We ran rVV10 on C7H3IN4 (P21, #4) (at 3 GPa) and found that its minimum optical phonon frequency ω_min at the Γ point (imaginary modes negative) is 39.38 cm⁻¹.